Calculated properties

According to DFT-r2SCAN, BaSr2O3 (No. 164) has a thermal expansion contribution to the band gap temperature coefficient at 300 K of 0.07 meV/K, a lattice expansion contribution to the zero-point renormalization of the band gap of 13 meV and a thermal expansion (TE) correction to the static-lattice bandgap at 300 K of 28 meV.
At the DFT-r2SCAN level, InGa3As4 (P-43m) shows a temperature derivative of the energy gap at 300 K of -0.31 meV/K, a zero-point motion correction to the bandgap of -53 meV, a band gap renormalization at 300 K of -114 meV, an Eg(300 K) − Eg(0 K) of -61 meV and an average electronic permittivity εel of 12.00.
At the DFT-r2SCAN level, Hf(AsO4)F (No. 12) shows a constant-volume temperature coefficient of the bandgap at 300 K of -1.77 meV/K, an electron-phonon zero-point renormalization of the band gap (fixed lattice) of -940 meV and a vibrational correction to the static bandgap at 300 K without lattice expansion of -1262 meV.
According to DFT-r2SCAN, Al2BiSb (No. 122) has a temperature derivative of the energy gap at 300 K of -0.48 meV/K, a zero-point motion correction to the bandgap of -67 meV, a band gap renormalization at 300 K of -161 meV, an Eg(300 K) − Eg(0 K) of -94 meV and an average electronic permittivity εel of 12.00.
At the DFT-r2SCAN level, clinopyroxene MgGeO3 (C2/c) shows a temperature derivative of the energy gap at 300 K of -0.85 meV/K, a zero-point motion correction to the bandgap of -584 meV, a band gap renormalization at 300 K of -709 meV, an Eg(300 K) − Eg(0 K) of -125 meV and an average electronic permittivity εel of 3.20.
At the DFT-r2SCAN level, SrSi2O5 (No. 64) shows a constant-volume temperature coefficient of the bandgap at 300 K of -0.82 meV/K, an electron-phonon zero-point renormalization of the band gap (fixed lattice) of -707 meV and a vibrational correction to the static bandgap at 300 K without lattice expansion of -840 meV.
At the DFT-r2SCAN level, Ag3AuSe2 (I4132) shows a temperature derivative of the energy gap at 300 K of -0.25 meV/K, a zero-point motion correction to the bandgap of -36 meV, a band gap renormalization at 300 K of -97 meV, an Eg(300 K) − Eg(0 K) of -61 meV and an average electronic permittivity εel of 13.00.
According to DFT-r2SCAN, BaCuSi2P3 (No. 11) has a temperature derivative of the energy gap at 300 K of -0.14 meV/K, a zero-point motion correction to the bandgap of -51 meV, a band gap renormalization at 300 K of -77 meV, an Eg(300 K) − Eg(0 K) of -26 meV and an average electronic permittivity εel of 9.50.
At the DFT-r2SCAN level, wurtzite-stannite Cu2CdSiSe4 shows a thermal expansion contribution to the band gap temperature coefficient at 300 K of -0.14 meV/K, a lattice expansion contribution to the zero-point renormalization of the band gap of -22 meV and a thermal expansion (TE) correction to the static-lattice bandgap at 300 K of -48 meV.
According to DFT-r2SCAN, Al6Ge5 (No. 167) has a constant-volume temperature coefficient of the bandgap at 300 K of -0.42 meV/K, an electron-phonon zero-point renormalization of the band gap (fixed lattice) of -57 meV and a vibrational correction to the static bandgap at 300 K without lattice expansion of -150 meV.
According to DFT-r2SCAN, zinc gallium oxide spinel has a constant-volume temperature coefficient of the bandgap at 300 K of -0.45 meV/K, an electron-phonon zero-point renormalization of the band gap (fixed lattice) of -388 meV and a vibrational correction to the static bandgap at 300 K without lattice expansion of -452 meV.
At the DFT-r2SCAN level, Ba2PdHfO6 (No. 225) shows a constant-volume temperature coefficient of the bandgap at 300 K of -0.43 meV/K, an electron-phonon zero-point renormalization of the band gap (fixed lattice) of -376 meV and a vibrational correction to the static bandgap at 300 K without lattice expansion of -442 meV.